a single Mo adatom on one layer of pseudomorphic Ir on Cu(111); transition-state theory on r2SCAN+rVV10 (remark: not checked against measurements; the added element's arrangement is assumed; the prefactor is assumed, and may be tenfold off); rate per path of hopping in the easiest direction (25 °C) 320000 s⁻¹
a single Ir adatom on Au(100); transition-state theory on RPBE with r2SCAN+rVV10's prefactor (remark: the same calculation in r2SCAN+rVV10 missed its lab check on barriers; the adatom is metastable, as it's lower once it enters or rearranges the surface; functionals disagree on its spin); rate per path of hopping in the easiest direction (25 °C) 7.9e-12 s⁻¹; rate per path of hopping in the easiest direction (100 °C) 4.5e-07 s⁻¹; rate per path of hopping in the easiest direction (250 °C) 0.12 s⁻¹; rate per path of hopping in the easiest direction (400 °C) 120 s⁻¹
a single Ni adatom on Rh(110); transition-state theory on RPBE with PBEsol's prefactor (remark: the same calculation in r2SCAN+rVV10 missed its lab check on barriers); rate per path of hopping in the easiest direction (25 °C) 46000 s⁻¹; rate per path of hopping in the easiest direction (100 °C) 1.6e+06 s⁻¹; rate per path of hopping in the easiest direction (250 °C) 9e+07 s⁻¹; rate per path of hopping in the easiest direction (400 °C) 8.4e+08 s⁻¹
lone Zn ad-atom on Os(0001); transition-state theory on r2SCAN+rVV10 (remark: this method missed its lab check on barriers); rate per path of hopping in the easiest direction (25 °C) 1e+10 s⁻¹; rate per path of hopping in the easiest direction (100 °C) 2.9e+10 s⁻¹; rate per path of hopping in the easiest direction (250 °C) 9.9e+10 s⁻¹
a single Y adatom on Ru(10-10); transition-state theory on RPBE with PBEsol's prefactor (remark: the same calculation in r2SCAN+rVV10 missed its lab check on barriers; the program warned about an electronic state; the slab's magnetism may be an artefact); rate per path of hopping in the easiest direction (25 °C) 1.7e+10 s⁻¹; rate per path of hopping in the easiest direction (100 °C) 3.8e+10 s⁻¹